Simulation summary

[r2SCAN] O vacancy near the interface of SiO₂ on polar 4H-SiC surfaces, 5.2 Å into the amorphous SiO2 from interface 1, the Si face, (0001), of 4H-SiC against SiO2, total charge 0, reaction: Si-Si + a free H atom → Si• + H-Si, or a bridge of H (remark: one path at one site in one model; more than one step, with one saddle converged; not checked against measurements): TS energy vs. the neutral site alone plus a free H atom = -0.04 eV
[HISS] an O vacancy near the interface of amorphous Al2O3 on amorphous SiO2, 6.1 Å into the amorphous SiO2 from interface 1, total charge 0, reaction: among the atoms of Si-Si + a free H atom, a step that forms Si-H (remark: one path at one site in one model; a more direct path may be much lower; not checked against measurements): TS energy vs. the neutral site alone plus a free H atom = 0.08 eV